DFT results

At the HSE03 level, LaPdPtGe2 (C2) shows a mean density of states in a window of roughly ±0.4 eV centred on E$_{F}$ of 0.426 states/eV per atom. According to r²SCAN, TaNb (Pmm2) has a mean density of states in a window of roughly ±0.2 eV centred on E$_{F}$ of 1.383 states/eV per atom, a Voigt–Reuss–Hill shear modulus of 46.02 GPa, a Young's modulus E in the Hill approximation of 127.6 GPa, a ν$_{H}$ of 0.387, a speed of sound (longitudinal, polycrystalline) of 4.445 km s⁻¹ and a v$_{t}$ (polycrystal) of 1.910 km s⁻¹. At the EV93 level, Ca$_{2}$GeO$_{4}$ (P2$_{1}$/c) shows a calculated electronic band gap of 4.38 eV. At the PET-OMat-S (machine-learned potential) level, SrLi$_{2}$Cu (Cmcm) (remark: without LO-TO splitting) shows a highest Γ-point phonon frequency of 340 cm-1. At the rigid-ion Morse (force field) level, anatase (TiO$_{2}$) (-1% uniaxial strain along [100]) shows a total energy per atom referenced to zero strain of 0.880 meV atom⁻¹ and a uniaxial stress σ (positive in tension) of -2.478 GPa. According to vdW-DF2, ZnCoCr$_{3}$AlSe$_{8}$ (R3m) (remark: not the ground state; doubtful: it includes the strain energy of another functional's geometry) has a heat of formation of -0.53 eV per atom. At the r²SCAN level, USbTe (P4/nmm) shows a compression modulus of 63 GPa. According to GGA-PBEsol, Ca$_{4}$BiTe$_{2}$Br (P2) has a volume per atom of 31.1 Å³/atom.